First-principles data

We ran HSE06-D3(BJ)//r²SCAN+rVV10 with a CCSD(T) cluster correction on the etch step (*O)3Si(CH3) + HF(g) + NH3(g) → (*O)3SiF + CH4(g) + NH3(g) (HF replacing CH3, with NH3 as the proton's relay) on amorphous SiO2 with 4.1 × 10¹⁴ Si-CH3 groups/cm² (initial d(Si-O) = 1.61, 1.64, 1.66 Å and d(Si-C) = 1.84 Å at the reacting Si, 1.84 Å bond broken, cell area 1.45 nm²) (remark: not checked against measurements; one patch of a glass that a learned potential made; one site of one small amorphous model) and found that its co-adsorption energy of both molecules before reaction (negative if bound) is -1.02 eV.
When the etch step (*Si)2(*SiF)SiF + H2O(g) + H2O(g) → (*Si)2(*SiF)Si(OH) + HF(g) + H2O(g) (H2O replacing F, with a second H2O as the proton's relay) on F-terminated Si(100)-(2×1) (one F per dimer atom) (periodic slab with a lateral area of 1.18 nm²) is calculated with rev-vdW-DF2//r²SCAN+rVV10 (remark: not checked against measurements), the co-adsorption energy of both molecules before reaction (negative if bound) is -1.06 eV, the reaction energy (from the separated reactants to the separated products) is 0.26 eV, the reaction energy (from the separated reactants to the adsorbed products, before desorption) is -0.85 eV and the desorption energy of both gaseous products is 1.11 eV.